HfSnS₃Se (space group P3m1); PBE+D3(BJ); density: 5.707 g/cm³; mean distance to the nearest neighbour: 2.580 Å; lattice constant a: 3.663 Å; lattice constant c: 11.83 Å; mean distance from Hf to its 6 nearest neighbours: 2.602 Å
Li₂TaNbO₆ (space group R3), superlattice, 2/2 stacking; DFT (PBEsol); density: 6.062 g/cm³; mean distance to the nearest neighbour: 1.932 Å; lattice constant a: 5.138 Å; lattice constant c: 27.58 Å; mean distance from Nb to its 6 nearest neighbours: 1.991 Å; mean distance from Ta to its 6 nearest neighbours: 1.994 Å
CdHgSeTe (space group Pmm2); DFT (PBEsol); density: 6.856 g/cm³; mean distance to the nearest neighbour: 2.702 Å; lattice constant a: 4.473 Å; lattice constant b: 4.475 Å; lattice constant c: 6.287 Å; mean distance from Se to its 4 nearest neighbours: 2.676 Å
MnFeW₂Si₄ (space group Pmc2₁), superlattice, 2/2 stacking; DFT (PBEsol); density: 9.411 g/cm³; mean distance to the nearest neighbour: 2.394 Å; lattice constant a: 3.925 Å; lattice constant b: 6.141 Å; lattice constant c: 8.650 Å; mean distance from Mn to its 7 nearest neighbours: 2.486 Å
Sn₂Pb₂S₂SeTe (space group Pm), superlattice, 2/2 stacking; DFT (PBEsol); density: 6.897 g/cm³; mean distance to the nearest neighbour: 2.829 Å; lattice constant a: 4.295 Å; lattice constant b: 4.232 Å; lattice constant c: 12.22 Å; β of the conventional cell: 90.78 °
GaAlAsP (space group P4̄m2), superlattice, 4/4 stacking; DFT (PBEsol); density: 3.909 g/cm³; mean distance to the nearest neighbour: 2.405 Å; lattice constant a: 3.936 Å; lattice constant c: 22.22 Å; mean distance from P to its 4 nearest neighbours: 2.379 Å; mean distance from As to its 4 nearest neighbours: 2.439 Å
Pt (space group P63/mmc); DFT (PBE); density: 20.68 g/cm³; mean distance to the nearest neighbour: 2.781 Å; lattice constant a: 2.781 Å; lattice constant c: 9.359 Å; mean distance from Pt to its 12 nearest neighbours: 2.809 Å; vs experiment: Pt (cubic, Fm-3m): density 21450 kg/m³, or 21.45 g/cm³ (293 K)
Ta₂CN (space group P6̄m2), superlattice, 4/4 stacking; DFT (PBE); density: 14.28 g/cm³; mean distance to the nearest neighbour: 2.237 Å; lattice constant a: 3.004 Å; lattice constant c: 23.09 Å; mean distance from N to its 6 nearest neighbours: 2.259 Å; mean distance from C to its 6 nearest neighbours: 2.253 Å
KNaLi₂Cl₂I₂ (space group R3m), superlattice, 1/1 stacking; DFT (PBE); density: 3.000 g/cm³; mean distance to the nearest neighbour: 2.916 Å; lattice constant a: 4.252 Å; lattice constant c: 42.50 Å; mean distance from Na to its 6 nearest neighbours: 3.053 Å; mean distance from K to its 6 nearest neighbours: 3.291 Å
Li₃PSe₂S₂ (space group P4̄2m), superlattice, 2/2 stacking; DFT (PBE); density: 2.632 g/cm³; mean distance to the nearest neighbour: 2.277 Å; lattice constant a: 5.768 Å; lattice constant c: 10.39 Å; mean distance from Se to its 4 nearest neighbours: 2.474 Å; mean distance from S to its 4 nearest neighbours: 2.386 Å
Ag₂Cu₄SnAu (space group P3m1), superlattice, 2/2 stacking; DFT (PBEsol); density: 10.58 g/cm³; mean distance to the nearest neighbour: 2.592 Å; lattice constant a: 2.875 Å; lattice constant c: 34.45 Å; mean distance from Au to its 12 nearest neighbours: 2.833 Å; mean distance from Sn to its 12 nearest neighbours: 2.913 Å
Mg3AsP (space group Cmme), 1 + 1 superlattice; DFT (PBEsol); density: 2.656 g/cm³; mean distance to the nearest neighbour: 2.605 Å; lattice constant a: 8.466 Å; lattice constant b: 8.703 Å; lattice constant c: 6.069 Å; mean distance from As to its 6 nearest neighbours: 2.663 Å
SnPtS₄ (space group C2/m); rev-vdW-DF2; density: 5.802 g/cm³; mean distance to the nearest neighbour: 2.437 Å; lattice constant a: 12.69 Å; lattice constant b: 3.630 Å; lattice constant c: 6.282 Å; β of the conventional cell: 119.0 °
CdHg2Zn3Se3S3 (space group Cm), 2 + 2 superlattice; DFT (r2SCAN); density: 5.960 g/cm³; mean distance to the nearest neighbour: 2.445 Å; lattice constant a: 7.049 Å; lattice constant b: 12.21 Å; lattice constant c: 13.70 Å; β of the conventional cell: 99.88 °
In₂Ga₂P₂SbAs (space group Pmm2), superlattice, 1/1 stacking; DFT (PBE); density: 4.907 g/cm³; mean distance to the nearest neighbour: 2.523 Å; lattice constant a: 4.182 Å; lattice constant b: 4.235 Å; lattice constant c: 11.99 Å; mean distance from As to its 4 nearest neighbours: 2.583 Å
Mg₂LiAu (space group Fm3̄m), superlattice, 1/1 stacking; DFT (PBEsol); density: 6.081 g/cm³; mean distance to the nearest neighbour: 2.819 Å; lattice constant a: 6.509 Å; mean distance from Li to its 8 nearest neighbours: 2.819 Å; mean distance from Au to its 8 nearest neighbours: 2.819 Å
CoCuAl₂ (space group P2₁); DFT (PBEsol); density: 5.939 g/cm³; mean distance to the nearest neighbour: 2.395 Å; lattice constant a: 4.610 Å; lattice constant b: 4.626 Å; lattice constant c: 4.626 Å; β of the conventional cell: 90.35 °
CdZn3SeSTe2 (space group P3m1), 1 + 1 superlattice; DFT-LDA; density: 5.652 g/cm³; mean distance to the nearest neighbour: 2.472 Å; lattice constant a: 4.090 Å; lattice constant c: 13.68 Å; mean distance from Se to its 4 nearest neighbours: 2.453 Å; mean distance from S to its 4 nearest neighbours: 2.443 Å
In₆PNAs₄ (space group Pmm2), superlattice, 1/1 stacking; DFT (PBEsol); density: 5.677 g/cm³; mean distance to the nearest neighbour: 2.450 Å; lattice constant a: 4.142 Å; lattice constant b: 12.56 Å; lattice constant c: 5.813 Å; mean distance from N to its 4 nearest neighbours: 2.260 Å
In₃GaAs₂P₂ (space group R3m), superlattice, 1/1 stacking; DFT (PBEsol); density: 5.121 g/cm³; mean distance to the nearest neighbour: 2.498 Å; lattice constant a: 4.154 Å; lattice constant c: 40.74 Å; mean distance from P to its 4 nearest neighbours: 2.520 Å; mean distance from As to its 4 nearest neighbours: 2.571 Å
TaSiC₂ (space group I4̄2d); DFT (PBEsol); density: 8.045 g/cm³; mean distance to the nearest neighbour: 1.944 Å; lattice constant a: 4.726 Å; lattice constant c: 8.617 Å; mean distance from Ta to its 4 nearest neighbours: 2.089 Å
Sc₂ZrAs₂SeS (space group Pmmm), superlattice, 1/1 stacking; DFT (PBEsol); density: 4.916 g/cm³; mean distance to the nearest neighbour: 2.630 Å; lattice constant a: 5.256 Å; lattice constant b: 5.280 Å; lattice constant c: 5.380 Å; mean distance from S to its 4 nearest neighbours: 2.634 Å
HfSiO₄ (space group Cmmm); DFT (PBE); density: 7.138 g/cm³; mean distance to the nearest neighbour: 1.869 Å; lattice constant a: 6.405 Å; lattice constant b: 6.589 Å; lattice constant c: 2.983 Å; mean distance from Hf to its 6 nearest neighbours: 2.077 Å; vs experiment: HfSiO4 (zircon type (hafnon), I41/amd): density 6.97 g/cm³ (synthetic)
Hf2GeSiS2 (space group P-4m2); DFT (PBEsol); density: 8.763 g/cm³; mean distance to the nearest neighbour: 2.598 Å; lattice constant a: 3.540 Å; lattice constant c: 7.889 Å; mean distance from Hf to its 9 nearest neighbours: 2.717 Å
TaNbCN (space group P3m1), superlattice, 1/1 stacking; DFT (PBEsol); density: 11.37 g/cm³; mean distance to the nearest neighbour: 2.228 Å; lattice constant a: 2.978 Å; lattice constant c: 5.702 Å; mean distance from N to its 6 nearest neighbours: 2.242 Å; mean distance from C to its 6 nearest neighbours: 2.225 Å
Hg₂SSe (space group P4̄m2); DFT (PBE); density: 7.362 g/cm³; mean distance to the nearest neighbour: 2.637 Å; lattice constant a: 4.337 Å; lattice constant c: 6.142 Å; mean distance from Hg to its 4 nearest neighbours: 2.658 Å
FeNiSeTe (space group P6̄m2), superlattice, 4/4 stacking; DFT (PBE); density: 7.671 g/cm³; mean distance to the nearest neighbour: 2.525 Å; lattice constant a: 3.928 Å; lattice constant c: 20.81 Å; mean distance from Fe to its 8 nearest neighbours: 2.610 Å; mean distance from Ni to its 8 nearest neighbours: 2.614 Å
PtNiSi (space group F4̄3m); DFT (PBEsol); density: 11.30 g/cm³; mean distance to the nearest neighbour: 2.378 Å; lattice constant a: 5.492 Å; mean distance from Ni to its 4 nearest neighbours: 2.378 Å
GaInNAs (space group P3m1); DFT (PBE); density: 5.750 g/cm³; mean distance to the nearest neighbour: 2.277 Å; lattice constant a: 3.713 Å; lattice constant c: 6.613 Å; mean distance from In to its nearest neighbour: 2.187 Å
Ta₂SnSiC₄ (space group P3m1), superlattice, 1/1 stacking; DFT (PBEsol); density: 8.520 g/cm³; mean distance to the nearest neighbour: 2.032 Å; lattice constant a: 3.329 Å; lattice constant c: 11.30 Å; mean distance from Si to its 4 nearest neighbours: 1.966 Å; mean distance from Sn to its 4 nearest neighbours: 2.157 Å
HfZrNbN₃ (space group P3m1); DFT (PBE); density: 9.690 g/cm³; mean distance to the nearest neighbour: 2.242 Å; lattice constant a: 3.203 Å; lattice constant c: 7.807 Å; mean distance from Nb to its 6 nearest neighbours: 2.250 Å
InBN₂ (space group P3m1); DFT (PBE); density: 5.976 g/cm³; mean distance to the nearest neighbour: 1.712 Å; lattice constant a: 3.075 Å; lattice constant c: 5.214 Å; mean distance from B to its 4 nearest neighbours: 1.757 Å